Compound, System, Method, Remark, Result
Si3N4/GaN (polar faces), "N dangling bond (backed by two Si) (charge +1; 3.6 Å into the amorphous Si3N4 from the interface at the Ga face (0001) of GaN; nearest its centre are N at 0.0 Å, N at 1.6 Å and Si at 1.7 Å) in a stack", PBEsol on HSE06 geometries, atoms' shifts narrowly missed their lab check; one small model of the interface, "change in N 1s binding energy on introducing the defect (initial-state model, single atom, lower in value of 2 kinds of site 2.9 Å from the defect centre) 0.16 eV; defect-induced N 1s XPS binding energy shift in the initial-state approximation for the one atom of the higher-valued of 2 types located 2.9 Å from the center of the defect 0.48 eV; defect-induced Si 2p core-level binding-energy shift without final-state effects, for an individual atom 3.0 Å from the defect centre 0.77 eV; initial-state ΔBE(N 1s) due to the defect (single atom, 3rd highest ΔBE of 3 site types 3.0 Å from defect center) 0.33 eV; defect-induced ΔEB(N 1s) (initial state, one atom 3.0 Å from the defect center, 2nd highest of 3 distinct values there) 0.45 eV; defect-induced ΔEB(N 1s) (initial state, one atom 3.0 Å from the defect center, highest of 3 distinct values there) 0.68 eV"
SiO2 on the polar faces of GaN, "Ga dangling bond (backed by three N) with Ge in place of the Ga (charge +1; spin moment 1 μB; 0.7 Å into the GaN from the interface at the Ga face (0001) of GaN; nearest its centre are Ge at 0.0 Å, N at 1.9 Å and N at 1.9 Å) in a stack", PBEsol on HSE06 geometries, atoms' shifts narrowly missed their lab check; one small model of the interface, "change in N 1s binding energy on introducing the defect (initial-state model, single atom, lower in value of 2 kinds of site 1.9 Å from the defect centre) 1.00 eV; mean defect-induced chemical shift of the nitrogen 1s binding energy (initial state, 2 atoms, higher-valued of 2 environments at 1.9 Å from the defect centre) 1.10 eV; change in Ga 2p binding energy on introducing the defect (initial-state model, single atom, lower in value of 2 kinds of site 3.1 Å from the defect centre) 0.55 eV; defect-induced Ga 2p XPS binding energy shift in the initial-state approximation for the one atom of the higher-valued of 2 types located 3.1 Å from the center of the defect 0.62 eV; defect-induced Ga 2p core-level binding energy shift (initial-state approximation, mean of 5 atoms at 3.2 Å from the defect centre, lower-valued of 2 groups there) 0.58 eV; defect-induced Ga 2p XPS binding energy shift in the initial-state approximation for the one atom of the higher-valued of 2 types located 3.2 Å from the center of the defect 0.65 eV"